DFT results

Calculations on Ti2VSi2 in P4/mbm with DFT-r2SCAN yield a volume of 14.5 Å³/atom.

Calculations on FeNi₂ in P-3m1 with LDA (VWN) yield a density of states within about 0.2 eV of the Fermi level of 0.999 states/eV per atom, a mean Fermi velocity of 3.200 10⁵ m/s, a spin polarisation near the Fermi level of -40.24 % and a largest spin moment on one atom of 2.281 μB.